First-principles data

| formula | symmetry | method | result |
|---|---|---|---|
| CdAlAsSe | R3m, No. 160 | r2SCAN+rVV10 | mass density 4.86 g/cm3; energy relative to competing phases 10 meV/atom; cohesive energy per atom 3.36 eV per atom |
| Y$_2$GeO$_5$ (10$\bar{1}$) | C2/c, No. 15 | r2SCAN meta-GGA | adsorption energy of intact H$_2$ (r²SCAN) -0.15 eV |